ωB97M-V/SMD//B3LYP-D4 run on fourth transition state in the aqueous cleavage of the Si-O bond of Si(OSiH3)F2-OSiH3 (a cluster model of SiO2) by F⁻, 2 further explicit waters, etchant at 1 mol/L, associative path; at this point: Si-O breaks finished: Si-O Wiberg bond order (bond to the leaving group) = 0.14, intrinsic atomic orbital charge on the central Si = 1.96 e, intrinsic atomic orbital charge on the leaving O = -0.88 e
ωB97M-V/SMD//B3LYP-D4 run on second transition state in the aqueous cleavage of the Si-O bond of Si(OH)3-OAs(OH)2 (a cluster model of arsenic-doped oxide) by HF2⁻ with NH4⁺, 3 further explicit waters, etchant at 1 mol/L, its parts already together, associative path; at this point: H transfer finished: Si-O Wiberg bond order (bond to the leaving group) = 0.48, intrinsic atomic orbital charge on the central Si = 1.90 e, intrinsic atomic orbital charge on the leaving O = -0.86 e
ωB97M-V/SMD//B3LYP-D4 run on third transition state (TS3) in the mechanism by which H3PO4 breaks the Si–O bond of SiF3-OSiH3 (a cluster representing SiO2) in water, 2 further explicit waters, etchant at 1 mol/L, associative path; at this point: H transfer finished: Si-O Wiberg bond order (bond to the leaving group) = 0.47, intrinsic atomic orbital charge on the central Si = 1.96 e, intrinsic atomic orbital charge on the leaving O = -0.92 e
ωB97M-V/SMD//B3LYP-D4 run on the third transition state in the aqueous cleavage of the Si-O bond of SiF3-OSi(OH)3 (a cluster model of SiO2) by OH⁻, 1 further explicit water, etchant at 1 mol/L, associative path; at this point: Si-O breaks and H transfer finished: Si-O Wiberg bond order (bond to the leaving group) = 0.30, intrinsic atomic orbital charge on the central Si = 1.96 e, intrinsic atomic orbital charge on the leaving O = -0.96 e
ωB97M-V/SMD//B3LYP-D4 run on the first transition state in the aqueous cleavage of the Si-O bond of Si(OSiH3)F2-OSiH3 (a cluster model of SiO2) by F⁻, no further explicit waters, etchant at 1 mol/L, associative path; at this point: Si-F forms finished: Si-O Wiberg bond order (bond to the leaving group) = 0.76, intrinsic atomic orbital charge on the central Si = 2.06 e, intrinsic atomic orbital charge on the leaving O = -1.01 e, Si-F Wiberg bond order (forming bond) = 0.09
ωB97M-V/SMD//B3LYP-D4 run on the first intermediate in the aqueous cleavage of the Si-O bond of Si(NH2)3-OSiH3 (a cluster model of silicon oxynitride) by water (helped by NH3), 3 further explicit waters, etchant at 1 mol/L, associative path; at this point: adduct finished: Si-O Wiberg bond order (bond to the leaving group) = 0.52, intrinsic atomic orbital charge on the central Si = 1.74 e, intrinsic atomic orbital charge on the leaving O = -1.04 e
ωB97M-V/SMD//B3LYP-D4 run on the first transition state in the aqueous cleavage of the Si-O bond of Si(CH3)(OH)2-OSiH3 (a cluster model of a low-k organosilicate) by F⁻, 4 further explicit waters, etchant at 1 mol/L, associative path; at this point: Si-F forms finished: Si-O Wiberg bond order (bond to the leaving group) = 0.63, intrinsic atomic orbital charge on the central Si = 1.80 e, intrinsic atomic orbital charge on the leaving O = -1.03 e, Si-F Wiberg bond order (forming bond) = 0.24
ωB97M-V/SMD//B3LYP-D4 run on first transition state in the aqueous cleavage of the Si-O bond of SiF3-OSiH3 (a cluster model of SiO2) by NH2OH (by its O), 3 further explicit waters, etchant at 1 mol/L, associative path; at this point: Si-O forms finished: Si-O Wiberg bond order (bond to the leaving group) = 0.76, intrinsic atomic orbital charge on the central Si = 2.07 e, intrinsic atomic orbital charge on the leaving O = -1.02 e, Si-O Wiberg bond order (forming bond) = 0.23
ωB97M-V/SMD//B3LYP-D4 run on first transition state in the aqueous cleavage of the Si-O bond of Si(NH2)3-OSiH3 (a cluster model of silicon oxynitride) by H2F3⁻, 3 further explicit waters, etchant at 1 mol/L, associative path; at this point: Si-F forms and H transfer finished: Si-O Wiberg bond order (bond to the leaving group) = 0.74, intrinsic atomic orbital charge on the central Si = 1.83 e, intrinsic atomic orbital charge on the leaving O = -1.01 e, Si-F Wiberg bond order (forming bond) = 0.08
ωB97M-V/SMD//B3LYP-D4 run on second saddle point for aqueous scission of the Si-O bond in Si(CH3)2(OH)-OSiH3 by the H2PO4⁻ anion (low-k SiCOH cluster model), 3 further explicit waters, etchant at 1 mol/L, associative path; at this point: H transfer finished: Si-O Wiberg bond order (bond to the leaving group) = 0.50, intrinsic atomic orbital charge on the central Si = 1.65 e, intrinsic atomic orbital charge on the leaving O = -1.02 e
ωB97M-V/SMD//B3LYP-D4 run on the intermediate in the aqueous cleavage of the Si-O bond of Si(OH)2F-OSiH3 (a cluster model of SiO2) by F⁻, 2 further explicit waters, etchant at 1 mol/L, associative path; at this point: adduct finished: Si-O Wiberg bond order (bond to the leaving group) = 0.67, intrinsic atomic orbital charge on the central Si = 1.95 e, intrinsic atomic orbital charge on the leaving O = -1.03 e
ωB97M-V/SMD//B3LYP-D4 run on the third transition state in the aqueous cleavage of the Si-O bond of SiF3-OSiH3 (a cluster model of SiO2) by acid hydrolysis with H3O⁺, 1 further explicit water, etchant at 1 mol/L, associative path; at this point: Si-O breaks finished: Si-O Wiberg bond order (bond to the leaving group) = 0.21, intrinsic atomic orbital charge on the central Si = 2.10 e, intrinsic atomic orbital charge on the leaving O = -0.85 e